r2SCAN+rVV10 run on monoclinic InLi3Cl6 finished: formation enthalpy = -1.86 eV atom⁻¹
r²SCAN run on Li4BH4Cl3 (space group Cc, #9) finished: formation enthalpy = -1.21 eV atom⁻¹
r²SCAN run on ZrIn2Br6 (space group Fm-3m, #225) finished: formation enthalpy = -1.25 eV atom⁻¹
r2SCAN+rVV10 run on NZP-type RbTi2P3O12 finished: formation enthalpy = -2.83 eV atom⁻¹